{"compound": "Al₂La₆SiSe₁₄", "space_group": "#143", "method": "r2SCAN+rVV10", "electron density of states mass [m_e]": 1.3, "effective density of conduction states at 300 K [per cm³]": 3.6e+19, "distance to the next conduction band [eV]": 0.33, "hole mass [m_e]": 0.75, "hole density of states mass [m_e]": 0.87, "effective density of valence states at 300 K [per cm³]": 2e+19}
{"compound": "AgLi₂KI₄", "space_group": "#121", "method": "r2SCAN+rVV10", "electron density of states mass [m_e]": 0.32, "effective density of conduction states at 300 K [per cm³]": 4.6e+18, "distance to the next conduction band [eV]": 0.89, "hole mass [m_e]": 3.6, "hole density of states mass [m_e]": 2.9, "effective density of valence states at 300 K [per cm³]": 1.2e+20}